We ran HSE on Be2CdSe3 (Cc) and found that its crystal density is 4.993 g cm⁻³, its mean NN distance is 2.292 Å, its cell parameter a is 6.672 Å, its b-axis lattice constant is 11.67 Å, its c is 6.603 Å and its lattice parameter β (conventional cell) is 108.1 deg.
When the indium gallium antimonide In$_{3}$Ga$_{5}$Sb$_{8}$ (R3m, no. 160) is calculated with r²SCAN, the crystal density is 5.540 g cm⁻³, the mean NN distance is 2.688 Å, the cell parameter a is 4.452 Å, the c is 87.36 Å and the average Sb-site bond length (4 nearest neighbors) is 2.729 Å.
We ran r²SCAN on Ag2Si (R-3m) and found that its crystal density is 7.774 g cm⁻³, its mean NN distance is 2.544 Å, its cell parameter a is 4.466 Å, its c is 18.09 Å and its mean distance between the Ag site and its first-shell neighbors is 2.939 Å.
When AgRhGeS$_{4}$ (Imma, no. 74) is calculated with r²SCAN, the crystal density is 5.190 g cm⁻³, the mean NN distance is 2.391 Å, the cell parameter a is 7.206 Å, the b-axis lattice constant is 7.272 Å, the c is 10.05 Å and the average Ge-site bond length (6 nearest neighbors) is 2.434 Å.
When Ga$_{4}$AlN$_{2}$As$_{3}$ (R3m, no. 160) is calculated with r²SCAN, the crystal density is 5.179 g cm⁻³, the mean NN distance is 2.145 Å, the cell parameter a is 3.693 Å, the c is 45.49 Å and the average As-site bond length (4 nearest neighbors) is 2.374 Å.
We ran r²SCAN on intermetallic Hf$_{2}$RhPt$_{3}$ (P4mm, no. 99) and found that its crystal density is 17.08 g cm⁻³, its mean NN distance is 2.772 Å, its cell parameter a is 3.377 Å, its c is 8.911 Å and its average Pt-site bond length (10 nearest neighbors) is 2.857 Å.
We ran r²SCAN on MgGa$_{2}$GeO$_{6}$ (R3, no. 146) and found that its crystal density is 5.725 g cm⁻³, its mean NN distance is 1.907 Å, its cell parameter a is 4.976 Å, its c is 13.49 Å and its average Ge-site bond length (6 nearest neighbors) is 1.906 Å.
When K2Na2ZrSe4 (C2/m) is calculated with r²SCAN, the crystal density is 3.366 g cm⁻³, the mean NN distance is 2.843 Å, the cell parameter a is 16.80 Å, the b-axis lattice constant is 4.199 Å, the c is 8.659 Å and the lattice parameter β (conventional cell) is 120.9 deg.
When NbIn3 (Fmmm) is calculated with r²SCAN, the crystal density is 8.740 g cm⁻³, the mean NN distance is 2.955 Å and the average distance between Nb and its 12 nearest neighbours is 3.096 Å.
We ran GGA-PBEsol on Ge4TeSeS4 (P1) and found that its crystal density is 3.228 g cm⁻³, its mean NN distance is 2.310 Å, its cell parameter a is 6.427 Å, its b-axis lattice constant is 6.943 Å, its c is 8.406 Å and its average distance between Te and its 2 nearest neighbours is 2.599 Å.
When Nb4C2SeSTe2 (Cm) is calculated with r²SCAN+D3(BJ), the crystal density is 7.040 g cm⁻³, the mean NN distance is 2.416 Å, the cell parameter a is 19.41 Å, the b-axis lattice constant is 3.350 Å, the c is 5.792 Å and the lattice parameter β (conventional cell) is 107.3 deg.
When NbTi2CN2 (Amm2) is calculated with r²SCAN, the crystal density is 6.053 g cm⁻³, the mean NN distance is 2.187 Å, the cell parameter a is 2.750 Å, the b-axis lattice constant is 2.958 Å, the c is 15.43 Å and the average Ti-site bond length (6 nearest neighbors) is 2.192 Å.